r2SCAN+SOC predicts that free holes in chalcopyrite MgSnP₂ has a Seebeck coefficient at 900 K and a carrier concentration of 1e+18 cm⁻³ of 727 μV K⁻¹, a Seebeck coefficient at 900 K and a carrier concentration of 1e+19 cm⁻³ of 529 μV K⁻¹, a Seebeck coefficient at 900 K and a carrier concentration of 1e+20 cm⁻³ of 334 μV K⁻¹ and a Seebeck coefficient at 900 K and a carrier concentration of 1e+21 cm⁻³ of 156 μV K⁻¹.

HSE06+SOC predicts that electrons in Mg3MoO6 [R-3] has a Seebeck coefficient at 900 K and a carrier concentration of 1e+18 cm⁻³ of -845 μV K⁻¹, a Seebeck coefficient at 900 K and a carrier concentration of 1e+19 cm⁻³ of -646 μV K⁻¹, a Seebeck coefficient at 900 K and a carrier concentration of 1e+20 cm⁻³ of -448 μV K⁻¹ and a Seebeck coefficient at 900 K and a carrier concentration of 1e+21 cm⁻³ of -249 μV K⁻¹.

HSE06+SOC gives electrons in AgNb3O8 [Ibam] a Seebeck coefficient at 900 K and a carrier concentration of 1e+18 cm⁻³ of -724 μV K⁻¹, a Seebeck coefficient at 900 K and a carrier concentration of 1e+19 cm⁻³ of -526 μV K⁻¹, a Seebeck coefficient at 900 K and a carrier concentration of 1e+20 cm⁻³ of -328 μV K⁻¹ and a Seebeck coefficient at 900 K and a carrier concentration of 1e+21 cm⁻³ of -136 μV K⁻¹.

r2SCAN+SOC predicts that holes in Ba6PtS5 [C2/m] (remark: The holes are so heavy that they may hop rather than move in bands, which the calculation assumes) has a Seebeck coefficient at 900 K and a carrier concentration of 1e+18 cm⁻³ of 823 μV K⁻¹, a Seebeck coefficient at 900 K and a carrier concentration of 1e+19 cm⁻³ of 625 μV K⁻¹, a Seebeck coefficient at 900 K and a carrier concentration of 1e+20 cm⁻³ of 426 μV K⁻¹ and a Seebeck coefficient at 900 K and a carrier concentration of 1e+21 cm⁻³ of 227 μV K⁻¹.

r2SCAN+SOC predicts that electrons in the conduction band of two-layer pseudowollastonite (calcium metasilicate) has a Seebeck coefficient at 900 K and a carrier concentration of 1e+18 cm⁻³ of -544 μV K⁻¹, a Seebeck coefficient at 900 K and a carrier concentration of 1e+19 cm⁻³ of -347 μV K⁻¹ and a Seebeck coefficient at 900 K and a carrier concentration of 1e+20 cm⁻³ of -164 μV K⁻¹.

HSE06+SOC gives free holes in slaked lime-II a Seebeck coefficient at 900 K and a carrier concentration of 1e+18 cm⁻³ of 836 μV K⁻¹, a Seebeck coefficient at 900 K and a carrier concentration of 1e+19 cm⁻³ of 637 μV K⁻¹, a Seebeck coefficient at 900 K and a carrier concentration of 1e+20 cm⁻³ of 439 μV K⁻¹ and a Seebeck coefficient at 900 K and a carrier concentration of 1e+21 cm⁻³ of 242 μV K⁻¹.

r2SCAN+SOC gives electrons in the conduction band of CsAuF₄ (cesium tetrafluoroaurate) [#71] a Seebeck coefficient at 900 K and a carrier concentration of 1e+18 cm⁻³ of -793 μV K⁻¹, a Seebeck coefficient at 900 K and a carrier concentration of 1e+19 cm⁻³ of -595 μV K⁻¹, a Seebeck coefficient at 900 K and a carrier concentration of 1e+20 cm⁻³ of -396 μV K⁻¹ and a Seebeck coefficient at 900 K and a carrier concentration of 1e+21 cm⁻³ of -194 μV K⁻¹.

r2SCAN+SOC predicts that electrons in the conduction band of Zn₂In₂S₅ [#186] (remark: The undoped crystal's own electrons and holes change the coefficient by 10 μV/K or more up to 10¹⁸ per cm³ at 600 K and up to 10¹⁹ at 900 K, and the second set's often at heavier doping and lower temperature too. Those values hang on the gap, and on giving electrons and holes the same relaxation time. r2SCAN usually makes a gap too narrow. HSE06 gives these bands a gap of 0.85 eV) has a Seebeck coefficient at 900 K and a carrier concentration of 1e+18 cm⁻³ of -138 μV K⁻¹, a Seebeck coefficient at 900 K and a carrier concentration of 1e+19 cm⁻³ of -195 μV K⁻¹ and a Seebeck coefficient at 900 K and a carrier concentration of 1e+20 cm⁻³ of -92 μV K⁻¹.